Computed values

crystal  space group  system  method  remark  result  experimental value
TaB  Cmcm  +1% biaxial strain in the (001) plane  DFT-r2SCAN  -  longest Ta bond length in the first coordination shell 2.597 angstrom; ε<sub>⊥</sub> (normal to the (001) plane) -0.555 %  -
Cu<sub>3</sub>SbSe<sub>4</sub>  Pc  -  PET-OMat-S (machine-learned potential)  -  ΔE<sub>f</sub> -0.1 eV/atom  Cu3SbSe4 (I-42m): formation enthalpy -178.6 kJ/mol, or -0.2314 eV/atom (298 K, EMF)
YScIn<sub>2</sub>N<sub>4</sub>  I-4m2  -  DFT-r2SCAN  doubtful  m<sub>h</sub>* (harmonic average over directions) 0.818 m_0  -
HfTi2SiO8  Pmmn  -  TPSS  doubtful: it includes the strain energy of another functional's geometry  ΔE<sub>f</sub> -3.0 eV/atom  -